Relaxed structures from a DFT study of S on Rh's site at the 1/2⟨110⟩ edge dislocation in Rh (Fm-3m)

They can include metastable forms and reference structures, such as a clean host or a free molecule. Learned potentials proposed many of the starting structures, and made any amorphous part.

The defect in the dipole's cell (Rh743S), relaxed in PBEsol with the first 498 atoms held:
744
Lattice="41.6992 0 0 0.0692 26.1953 2.3156 0 0 9.2623" pbc="T T T"
Rh 36.153 1.019 0.745
Rh 14 1.176 0.719
Rh 38.925 1.153 0.724
Rh 0.006 1.285 0.7
Rh 11.214 1.309 0.691
Rh 2.791 1.379 0.671
Rh 5.601 1.407 0.656
Rh 8.422 1.389 0.664
Rh 22.491 7.32 0.716
Rh 25.157 7.276 0.715
Rh 27.825 7.275 0.715
Rh 30.493 7.317 0.715
Rh 19.832 7.403 0.717
Rh 33.156 7.396 0.716
Rh 17.188 7.516 0.725
Rh 35.806 7.503 0.72
Rh 38.43 7.634 0.739
Rh 30.628 0.792 0.788
Rh 33.389 0.894 0.767
Rh 14.578 7.658 0.751
Rh 12.017 7.824 0.811
Rh 41.007 7.792 0.788
Rh 1.848 7.905 0.868
Rh 4.384 7.889 0.949
Rh 9.481 7.899 0.9
Rh 6.939 7.875 0.963
Rh 7.033 3.547 1.344
Rh 12.718 3.399 1.441
Rh 1.308 3.503 1.411
Rh 9.903 3.521 1.391
Rh 4.162 3.551 1.354
Rh 23.738 2.932 1.529
Rh 26.478 2.904 1.532
Rh 29.216 2.93 1.529
Rh 31.953 3.004 1.519
Rh 18.252 3.119 1.499
Rh 34.696 3.109 1.502
Rh 37.447 3.234 1.481
Rh 15.493 3.253 1.474
Rh 40.213 3.371 1.452
Rh 29.138 9.481 1.477
Rh 31.776 9.541 1.483
Rh 34.407 9.638 1.492
Rh 37.022 9.764 1.509
Rh 13.395 9.936 1.548
Rh 39.62 9.91 1.537
Rh 34.248 16.243 1.51
Rh 36.844 16.389 1.54
Rh 0.509 10.043 1.577
Rh 3.093 10.103 1.615
Rh 5.663 10.103 1.632
Rh 8.229 10.099 1.623
Rh 10.809 10.058 1.59
Rh 39.457 16.518 1.558
Rh 0.388 16.619 1.567
Rh 10.941 16.633 1.568
Rh 3.026 16.684 1.574
Rh 5.665 16.708 1.577
Rh 8.304 16.691 1.575
Rh 5.607 5.671 1.94
Rh 2.731 5.662 2.002
Rh 8.459 5.662 1.965
Rh 11.401 5.601 2.108
Rh 16.992 5.339 2.244
Rh 35.967 5.327 2.25
Rh 14.24 5.472 2.208
Rh 38.702 5.452 2.223
Rh 41.498 5.583 2.156
Rh 30.432 11.698 2.241
Rh 7.062 25.436 2.25
Rh 22.426 5.138 2.272
Rh 25.132 5.09 2.277
Rh 27.836 5.09 2.277
Rh 30.541 5.136 2.273
Rh 19.714 5.225 2.262
Rh 33.25 5.219 2.264
Rh 33.052 11.78 2.257
Rh 35.662 11.901 2.276
Rh 38.263 12.043 2.299
Rh 12.157 12.201 2.336
Rh 40.862 12.181 2.328
Rh 32.866 18.359 2.256
Rh 35.438 18.519 2.309
Rh 38.056 18.652 2.33
Rh 1.667 18.846 2.336
Rh 40.704 18.763 2.335
Rh 4.334 18.893 2.336
Rh 7.002 18.897 2.336
Rh 9.669 18.858 2.336
Rh 34.92 25 2.33
Rh 37.693 25.135 2.309
Rh 12.598 25.284 2.283
Rh 40.458 25.262 2.287
Rh 1.52 25.368 2.266
Rh 4.286 25.429 2.251
Rh 9.834 25.385 2.261
Rh 1.765 12.274 2.36
Rh 4.365 12.309 2.383
Rh 6.959 12.308 2.386
Rh 9.555 12.281 2.368
Rh 32.139 24.871 2.355
Rh 37.538 1.086 3.05
Rh 12.607 1.247 3.021
Rh 40.314 1.221 3.028
Rh 1.398 1.339 3
Rh 4.191 1.401 2.976
Rh 7.014 1.404 2.972
Rh 9.82 1.358 2.991
Rh 23.824 7.293 3.031
Rh 26.491 7.27 3.03
Rh 29.16 7.291 3.031
Rh 21.16 7.357 3.032
Rh 31.826 7.352 3.031
Rh 34.484 7.447 3.033
Rh 18.507 7.456 3.035
Rh 15.878 7.583 3.05
Rh 37.122 7.566 3.042
Rh 31.704 13.924 3.019
Rh 34.305 14.039 3.05
Rh 29.246 0.758 3.112
Rh 32.009 0.839 3.093
Rh 34.77 0.955 3.071
Rh 13.291 7.742 3.093
Rh 39.725 7.71 3.074
Rh 0.58 7.864 3.14
Rh 36.904 14.182 3.078
Rh 39.507 14.319 3.099
Rh 0.423 14.427 3.116
Rh 10.9 14.44 3.12
Rh 3.044 14.491 3.131
Rh 5.663 14.512 3.139
Rh 8.281 14.496 3.134
Rh 36.52 20.767 3.131
Rh 39.245 20.887 3.111
Rh 0.26 20.987 3.099
Rh 2.967 21.057 3.092
Rh 5.671 21.086 3.089
Rh 8.376 21.067 3.091
Rh 3.115 7.908 3.229
Rh 10.748 7.88 3.169
Rh 33.753 20.635 3.176
Rh 5.66 7.875 3.282
Rh 8.213 7.888 3.255
Rh 2.727 3.541 3.696
Rh 5.598 3.55 3.658
Rh 8.47 3.543 3.677
Rh 11.318 3.47 3.736
Rh 25.108 2.911 3.847
Rh 27.847 2.91 3.847
Rh 30.584 2.962 3.841
Rh 19.627 3.06 3.824
Rh 33.324 3.054 3.827
Rh 16.875 3.184 3.803
Rh 36.07 3.17 3.808
Rh 14.108 3.325 3.774
Rh 38.828 3.302 3.783
Rh 41.604 3.441 3.75
Rh 27.818 9.467 3.79
Rh 30.457 9.506 3.795
Rh 33.093 9.586 3.803
Rh 35.717 9.698 3.815
Rh 38.323 9.835 3.837
Rh 14.689 9.859 3.846
Rh 32.954 16.171 3.806
Rh 35.545 16.317 3.842
Rh 1.567 23.199 3.843
Rh 9.782 23.215 3.841
Rh 4.304 23.256 3.836
Rh 7.043 23.263 3.835
Rh 12.102 10.006 3.884
Rh 40.914 9.983 3.872
Rh 1.802 10.084 3.913
Rh 4.38 10.106 3.942
Rh 6.945 10.101 3.946
Rh 9.517 10.087 3.924
Rh 38.149 16.457 3.866
Rh 40.77 16.573 3.879
Rh 1.706 16.656 3.886
Rh 4.346 16.701 3.892
Rh 6.985 16.704 3.892
Rh 9.623 16.667 3.887
Rh 32.239 22.713 3.938
Rh 35.018 22.852 3.903
Rh 37.778 22.985 3.877
Rh 40.526 23.104 3.858
Rh 9.921 5.642 4.338
Rh 4.181 5.672 4.271
Rh 7.027 5.668 4.258
Rh 1.252 5.631 4.398
Rh 15.623 5.404 4.545
Rh 12.839 5.542 4.488
Rh 40.089 5.519 4.515
Rh 23.779 5.109 4.591
Rh 26.484 5.084 4.593
Rh 29.188 5.107 4.591
Rh 21.071 5.178 4.583
Rh 31.895 5.173 4.585
Rh 18.355 5.279 4.57
Rh 34.607 5.27 4.573
Rh 37.33 5.388 4.554
Rh 31.743 11.733 4.564
Rh 34.359 11.836 4.581
Rh 36.964 11.971 4.602
Rh 39.562 12.115 4.629
Rh 34.145 18.441 4.602
Rh 36.742 18.589 4.638
Rh 39.378 18.711 4.65
Rh 36.308 25.068 4.635
Rh 39.076 25.2 4.614
Rh 0.14 25.319 4.592
Rh 11.216 25.34 4.587
Rh 2.901 25.405 4.573
Rh 5.673 25.44 4.565
Rh 8.449 25.417 4.569
Rh 0.464 12.235 4.659
Rh 10.856 12.248 4.668
Rh 3.066 12.298 4.689
Rh 5.662 12.311 4.703
Rh 8.256 12.3 4.695
Rh 0.334 18.808 4.651
Rh 3 18.874 4.652
Rh 5.669 18.9 4.652
Rh 8.336 18.883 4.652
Rh 30.748 24.82 4.686
Rh 33.53 24.933 4.658
Rh 0.006 1.285 5.331
Rh 11.214 1.309 5.322
Rh 2.791 1.379 5.302
Rh 5.601 1.407 5.287
Rh 8.422 1.389 5.295
Rh 22.491 7.32 5.347
Rh 25.157 7.276 5.346
Rh 27.825 7.275 5.346
Rh 30.493 7.317 5.347
Rh 19.832 7.403 5.348
Rh 33.156 7.396 5.347
Rh 30.628 0.792 5.419
Rh 33.389 0.894 5.398
Rh 36.153 1.019 5.376
Rh 14 1.176 5.35
Rh 38.925 1.153 5.355
Rh 17.188 7.516 5.356
Rh 35.806 7.503 5.351
Rh 38.43 7.634 5.37
Rh 14.578 7.658 5.382
Rh 12.017 7.824 5.443
Rh 41.007 7.792 5.419
Rh 33.005 13.975 5.351
Rh 35.604 14.11 5.38
Rh 38.204 14.253 5.405
Rh 40.813 14.378 5.423
Rh 1.733 14.465 5.44
Rh 9.59 14.474 5.443
Rh 37.885 20.829 5.435
Rh 40.603 20.94 5.42
Rh 1.614 21.026 5.41
Rh 9.729 21.04 5.409
Rh 4.32 21.077 5.406
Rh 7.023 21.083 5.405
Rh 1.848 7.905 5.5
Rh 9.481 7.899 5.531
Rh 4.354 14.506 5.452
Rh 6.972 14.509 5.454
Rh 32.336 20.574 5.542
Rh 35.145 20.702 5.464
Rh 4.384 7.889 5.58
Rh 6.939 7.875 5.594
Rh 1.308 3.503 6.042
Rh 7.033 3.547 5.975
Rh 9.903 3.521 6.022
Rh 4.162 3.551 5.985
Rh 18.252 3.119 6.13
Rh 34.696 3.109 6.133
Rh 37.447 3.234 6.112
Rh 15.493 3.252 6.105
Rh 12.718 3.399 6.072
Rh 40.213 3.371 6.083
Rh 29.138 9.481 6.108
Rh 31.776 9.541 6.114
Rh 34.407 9.638 6.123
Rh 37.022 9.764 6.14
Rh 34.248 16.243 6.141
Rh 5.673 23.266 6.15
Rh 23.738 2.932 6.16
Rh 26.478 2.904 6.163
Rh 29.216 2.93 6.161
Rh 31.953 3.004 6.15
Rh 13.395 9.936 6.179
Rh 39.62 9.91 6.169
Rh 0.509 10.043 6.208
Rh 3.093 10.103 6.246
Rh 10.809 10.058 6.221
Rh 36.844 16.389 6.171
Rh 39.457 16.518 6.189
Rh 0.388 16.619 6.198
Rh 10.941 16.633 6.199
Rh 3.026 16.684 6.205
Rh 5.665 16.708 6.208
Rh 8.304 16.691 6.206
Rh 33.633 22.782 6.235
Rh 36.4 22.92 6.205
Rh 39.153 23.047 6.183
Rh 0.198 23.155 6.166
Rh 2.935 23.233 6.154
Rh 8.413 23.245 6.153
Rh 11.152 23.174 6.163
Rh 5.663 10.103 6.263
Rh 8.229 10.099 6.254
Rh 2.731 5.662 6.633
Rh 5.607 5.671 6.571
Rh 8.459 5.662 6.597
Rh 11.401 5.601 6.739
Rh 14.24 5.472 6.839
Rh 41.498 5.583 6.787
Rh 22.426 5.138 6.903
Rh 25.132 5.09 6.908
Rh 27.836 5.09 6.908
Rh 30.541 5.136 6.904
Rh 19.714 5.225 6.893
Rh 33.25 5.219 6.895
Rh 16.992 5.339 6.875
Rh 35.967 5.327 6.881
Rh 38.702 5.452 6.854
Rh 30.432 11.698 6.872
Rh 33.052 11.78 6.888
Rh 35.662 11.901 6.907
Rh 38.263 12.043 6.93
Rh 32.866 18.359 6.887
Rh 35.438 18.519 6.94
Rh 37.693 25.135 6.94
Rh 12.598 25.284 6.914
Rh 40.458 25.262 6.919
Rh 1.52 25.368 6.897
Rh 4.286 25.429 6.883
Rh 7.062 25.436 6.881
Rh 9.834 25.385 6.892
Rh 12.157 12.201 6.967
Rh 40.862 12.181 6.959
Rh 1.765 12.274 6.991
Rh 4.365 12.309 7.014
Rh 6.959 12.308 7.017
Rh 9.555 12.281 6.999
Rh 38.056 18.652 6.961
Rh 1.667 18.846 6.967
Rh 40.704 18.763 6.967
Rh 4.334 18.893 6.967
Rh 7.002 18.897 6.967
Rh 9.669 18.858 6.967
Rh 32.139 24.871 6.986
Rh 34.92 25 6.961
Rh 1.398 1.339 7.631
Rh 4.191 1.401 7.607
Rh 7.014 1.404 7.603
Rh 9.82 1.358 7.622
Rh 31.704 13.924 7.65
Rh 29.246 0.758 7.742
Rh 32.009 0.839 7.724
Rh 34.77 0.955 7.702
Rh 37.538 1.086 7.681
Rh 12.607 1.247 7.652
Rh 40.314 1.221 7.659
Rh 23.824 7.293 7.662
Rh 26.491 7.27 7.661
Rh 29.16 7.291 7.662
Rh 21.16 7.357 7.663
Rh 31.826 7.352 7.662
Rh 34.484 7.447 7.663
Rh 18.507 7.456 7.666
Rh 15.878 7.583 7.681
Rh 37.122 7.566 7.673
Rh 13.291 7.742 7.723
Rh 39.725 7.71 7.705
Rh 34.305 14.039 7.682
Rh 36.904 14.182 7.709
Rh 39.507 14.319 7.73
Rh 0.423 14.427 7.747
Rh 39.245 20.887 7.742
Rh 0.26 20.987 7.73
Rh 2.967 21.057 7.723
Rh 5.671 21.086 7.721
Rh 8.376 21.067 7.722
Rh 0.58 7.864 7.771
Rh 10.748 7.88 7.8
Rh 10.9 14.44 7.751
Rh 3.044 14.491 7.762
Rh 5.663 14.512 7.77
Rh 8.281 14.496 7.765
Rh 33.753 20.635 7.808
Rh 36.52 20.767 7.763
Rh 3.115 7.909 7.86
Rh 5.66 7.875 7.913
Rh 8.213 7.888 7.885
Rh 2.727 3.541 8.327
Rh 5.598 3.55 8.288
Rh 8.47 3.543 8.308
Rh 16.874 3.183 8.434
Rh 36.07 3.17 8.439
Rh 14.108 3.325 8.405
Rh 38.828 3.302 8.414
Rh 41.604 3.441 8.381
Rh 11.318 3.469 8.366
Rh 27.818 9.467 8.421
Rh 30.457 9.506 8.426
Rh 33.093 9.586 8.434
Rh 35.717 9.698 8.446
Rh 32.954 16.171 8.437
Rh 25.108 2.911 8.478
Rh 27.847 2.91 8.478
Rh 30.584 2.962 8.472
Rh 19.627 3.06 8.455
Rh 33.324 3.054 8.457
Rh 38.323 9.835 8.468
Rh 14.689 9.859 8.477
Rh 12.102 10.006 8.515
Rh 40.914 9.983 8.503
Rh 1.802 10.084 8.544
Rh 35.545 16.317 8.473
Rh 38.149 16.457 8.497
Rh 40.77 16.573 8.51
Rh 1.706 16.656 8.517
Rh 4.346 16.701 8.523
Rh 6.985 16.704 8.523
Rh 9.623 16.667 8.518
Rh 35.018 22.852 8.534
Rh 37.778 22.985 8.508
Rh 40.526 23.104 8.489
Rh 1.567 23.199 8.474
Rh 9.782 23.215 8.472
Rh 4.304 23.256 8.467
Rh 7.043 23.263 8.466
Rh 4.38 10.106 8.573
Rh 6.945 10.101 8.577
Rh 9.517 10.087 8.555
Rh 32.239 22.713 8.569
Rh 4.181 5.672 8.902
Rh 7.027 5.668 8.889
Rh 1.251 5.631 9.029
Rh 9.921 5.642 8.969
Rh 12.839 5.542 9.119
Rh 40.089 5.519 9.145
Rh 23.779 5.109 9.221
Rh 26.484 5.084 9.224
Rh 29.188 5.107 9.222
Rh 21.071 5.178 9.214
Rh 31.895 5.173 9.216
Rh 18.355 5.279 9.201
Rh 34.607 5.27 9.204
Rh 15.623 5.404 9.176
Rh 37.33 5.388 9.185
Rh 31.743 11.733 9.195
Rh 34.359 11.836 9.212
Rh 36.964 11.971 9.233
Rh 34.145 18.441 9.233
Rh 39.076 25.2 9.245
Rh 0.14 25.319 9.223
Rh 11.216 25.34 9.218
Rh 2.901 25.405 9.204
Rh 5.673 25.44 9.196
Rh 8.449 25.417 9.2
Rh 39.562 12.115 9.259
Rh 0.464 12.235 9.29
Rh 10.856 12.248 9.299
Rh 3.066 12.298 9.32
Rh 5.662 12.311 9.334
Rh 8.256 12.3 9.326
Rh 36.742 18.589 9.269
Rh 39.378 18.711 9.28
Rh 0.334 18.808 9.282
Rh 3 18.874 9.282
Rh 5.669 18.9 9.283
Rh 8.336 18.883 9.282
Rh 30.748 24.82 9.317
Rh 33.53 24.933 9.288
Rh 36.308 25.068 9.266
Rh 33.005 13.975 9.982
Rh 35.604 14.11 10.011
Rh 38.204 14.253 10.035
Rh 1.614 21.026 10.041
Rh 9.729 21.04 10.04
Rh 4.32 21.078 10.036
Rh 7.023 21.083 10.036
Rh 40.813 14.378 10.054
Rh 1.733 14.465 10.071
Rh 4.354 14.506 10.083
Rh 6.972 14.509 10.085
Rh 9.59 14.474 10.074
Rh 35.145 20.702 10.095
Rh 37.885 20.829 10.066
Rh 40.603 20.94 10.051
Rh 32.336 20.574 10.173
Rh 36.4 22.92 10.836
Rh 39.153 23.047 10.813
Rh 0.198 23.155 10.796
Rh 2.935 23.233 10.785
Rh 8.413 23.245 10.784
Rh 11.152 23.174 10.794
Rh 5.673 23.266 10.781
Rh 33.633 22.782 10.866
Rh 16.785 1.029 0.741
Rh 25.086 0.74 0.799
Rh 27.866 0.742 0.801
Rh 22.315 0.793 0.788
Rh 19.553 0.898 0.765
Rh 29.067 16.068 1.426
Rh 20.999 3.007 1.517
Rh 21.224 9.544 1.484
Rh 23.86 9.483 1.476
Rh 26.498 9.464 1.473
Rh 18.595 9.644 1.496
Rh 15.986 9.78 1.516
Rh 21.34 16.097 1.477
Rh 31.655 16.117 1.466
Rh 18.771 16.229 1.518
Rh 16.181 16.405 1.546
Rh 13.57 16.536 1.563
Rh 22.597 18.298 2.067
Rh 25.192 18.309 2.053
Rh 27.769 18.286 2.076
Rh 22.575 11.699 2.238
Rh 25.193 11.666 2.225
Rh 27.811 11.664 2.227
Rh 30.317 18.261 2.165
Rh 19.955 11.776 2.26
Rh 17.348 11.909 2.28
Rh 14.753 12.065 2.307
Rh 20.098 18.297 2.346
Rh 17.585 18.529 2.325
Rh 14.976 18.667 2.343
Rh 12.331 18.779 2.338
Rh 18.154 25.005 2.329
Rh 15.37 25.152 2.306
Rh 23.73 24.789 2.382
Rh 26.555 24.774 2.396
Rh 29.358 24.787 2.382
Rh 20.939 24.867 2.355
Rh 15.393 1.103 3.046
Rh 21.308 13.916 3.023
Rh 23.908 13.878 2.985
Rh 26.502 13.864 2.974
Rh 29.099 13.871 2.987
Rh 26.476 0.734 3.117
Rh 20.934 0.84 3.093
Rh 23.701 0.761 3.11
Rh 18.169 0.963 3.07
Rh 18.708 14.037 3.057
Rh 16.115 14.2 3.083
Rh 13.514 14.339 3.104
Rh 16.525 20.78 3.141
Rh 13.799 20.905 3.114
Rh 11.085 21.004 3.098
Rh 19.306 20.632 3.185
Rh 30.876 20.53 3.298
Rh 22.25 20.535 3.358
Rh 25.141 20.517 3.4
Rh 27.967 20.499 3.401
Rh 25.216 16.076 3.724
Rh 27.784 16.067 3.727
Rh 22.369 2.964 3.84
Rh 22.541 9.508 3.796
Rh 25.18 9.469 3.788
Rh 19.908 9.589 3.806
Rh 17.288 9.71 3.82
Rh 22.645 16.091 3.757
Rh 30.364 16.08 3.76
Rh 20.061 16.154 3.828
Rh 17.479 16.328 3.855
Rh 14.879 16.474 3.874
Rh 12.257 16.589 3.882
Rh 20.834 22.706 3.936
Rh 18.044 22.859 3.904
Rh 15.277 23.003 3.878
Rh 12.524 23.124 3.857
Rh 23.691 22.64 3.995
Rh 26.559 22.631 4.022
Rh 29.413 22.627 3.99
Rh 23.947 18.311 4.354
Rh 26.504 18.3 4.367
Rh 29.054 18.264 4.432
Rh 23.886 11.678 4.545
Rh 26.503 11.657 4.54
Rh 29.121 11.676 4.549
Rh 21.413 18.288 4.517
Rh 31.592 18.293 4.528
Rh 21.265 11.738 4.56
Rh 18.65 11.839 4.584
Rh 16.051 11.989 4.61
Rh 13.456 12.139 4.637
Rh 18.885 18.451 4.649
Rh 16.759 25.081 4.633
Rh 13.983 25.221 4.61
Rh 16.293 18.603 4.657
Rh 13.657 18.728 4.655
Rh 11.002 18.823 4.653
Rh 22.332 24.823 4.683
Rh 25.137 24.775 4.707
Rh 27.959 24.773 4.707
Rh 19.545 24.935 4.656
Rh 22.611 13.89 5.315
Rh 25.21 13.864 5.289
Rh 27.801 13.862 5.294
Rh 30.401 13.89 5.318
Rh 25.087 0.741 5.43
Rh 27.865 0.741 5.431
Rh 22.316 0.793 5.418
Rh 19.553 0.898 5.397
Rh 16.782 1.032 5.374
Rh 20.006 13.969 5.358
Rh 17.413 14.124 5.386
Rh 14.816 14.273 5.41
Rh 12.208 14.396 5.428
Rh 15.159 20.847 5.441
Rh 12.441 20.958 5.423
Rh 20.719 20.579 5.544
Rh 17.902 20.715 5.475
Rh 23.717 20.523 5.69
Rh 26.548 20.504 5.725
Rh 29.403 20.504 5.684
Rh 26.506 16.07 6.039
Rh 20.999 3.007 6.149
Rh 21.224 9.543 6.114
Rh 23.861 9.483 6.106
Rh 26.498 9.465 6.104
Rh 18.594 9.644 6.127
Rh 15.987 9.783 6.147
Rh 21.363 16.101 6.103
Rh 23.947 16.06 6.051
Rh 29.074 16.067 6.058
Rh 31.659 16.116 6.098
Rh 18.781 16.25 6.16
Rh 16.19 16.407 6.185
Rh 13.573 16.537 6.195
Rh 19.437 22.787 6.241
Rh 16.658 22.935 6.206
Rh 13.899 23.067 6.183
Rh 25.123 22.635 6.333
Rh 27.984 22.624 6.329
Rh 22.245 22.664 6.269
Rh 30.834 22.656 6.276
Rh 22.738 18.246 6.668
Rh 25.23 18.298 6.674
Rh 27.784 18.288 6.709
Rh 30.325 18.262 6.798
Rh 22.574 11.695 6.868
Rh 25.19 11.673 6.859
Rh 27.81 11.666 6.86
Rh 19.957 11.77 6.889
Rh 17.352 11.919 6.914
Rh 14.754 12.066 6.938
Rh 15.369 25.153 6.938
Rh 20.236 18.355 6.963
Rh 17.626 18.53 6.96
Rh 14.991 18.668 6.972
Rh 12.338 18.78 6.97
Rh 23.729 24.789 7.013
Rh 26.549 24.771 7.024
Rh 29.358 24.787 7.013
Rh 20.939 24.868 6.988
Rh 18.149 25.01 6.961
Rh 21.307 13.914 7.649
Rh 23.909 13.869 7.618
Rh 26.501 13.868 7.608
Rh 29.098 13.873 7.62
Rh 26.477 0.735 7.748
Rh 20.934 0.84 7.723
Rh 23.699 0.761 7.741
Rh 18.17 0.962 7.7
Rh 15.392 1.104 7.678
Rh 18.708 14.032 7.684
Rh 16.116 14.201 7.715
Rh 13.514 14.339 7.735
Rh 13.802 20.905 7.746
Rh 11.084 21.003 7.73
Rh 19.255 20.648 7.799
Rh 16.528 20.78 7.771
Rh 22.281 20.533 7.922
Rh 30.877 20.531 7.929
Rh 25.137 20.509 8.03
Rh 27.959 20.499 8.037
Rh 22.541 9.508 8.426
Rh 25.179 9.47 8.419
Rh 19.908 9.587 8.437
Rh 22.63 16.061 8.388
Rh 25.203 16.088 8.357
Rh 27.777 16.072 8.361
Rh 30.36 16.084 8.392
Rh 22.369 2.964 8.471
Rh 17.287 9.709 8.45
Rh 20.075 16.126 8.453
Rh 17.493 16.337 8.485
Rh 14.884 16.474 8.504
Rh 12.26 16.59 8.513
Rh 18.047 22.862 8.542
Rh 15.277 23.003 8.51
Rh 12.525 23.123 8.488
Rh 23.692 22.645 8.638
Rh 26.553 22.63 8.65
Rh 29.415 22.626 8.62
Rh 20.844 22.709 8.57
Rh 23.814 18.3 9.02
Rh 26.457 18.305 9.004
S 21.438 18.705 8.992
Rh 29.033 18.267 9.062
Rh 21.264 11.733 9.195
Rh 23.884 11.677 9.178
Rh 26.501 11.663 9.173
Rh 29.12 11.678 9.18
Rh 18.649 11.835 9.218
Rh 16.049 11.985 9.239
Rh 31.585 18.295 9.159
Rh 13.984 25.221 9.242
Rh 13.455 12.138 9.268
Rh 19.006 18.443 9.281
Rh 16.331 18.604 9.282
Rh 13.677 18.727 9.286
Rh 11.008 18.823 9.284
Rh 22.334 24.82 9.319
Rh 25.141 24.779 9.338
Rh 27.957 24.771 9.336
Rh 19.548 24.93 9.289
Rh 16.758 25.083 9.266
Rh 22.605 13.887 9.948
Rh 25.201 13.873 9.925
Rh 27.797 13.866 9.926
Rh 30.4 13.892 9.948
Rh 20.006 13.965 9.985
Rh 17.411 14.117 10.015
Rh 14.816 14.272 10.041
Rh 12.208 14.395 10.059
Rh 17.895 20.71 10.11
Rh 15.165 20.844 10.07
Rh 12.445 20.956 10.052
Rh 20.76 20.508 10.214
Rh 29.409 20.504 10.313
Rh 23.746 20.535 10.35
Rh 26.542 20.503 10.358
Rh 23.909 16.088 10.681
Rh 26.488 16.079 10.668
Rh 16.66 22.932 10.839
Rh 13.899 23.066 10.814
Rh 22.249 22.648 10.912
Rh 30.835 22.657 10.908
Rh 19.438 22.772 10.863
Rh 25.139 22.646 10.966
Rh 27.985 22.622 10.956
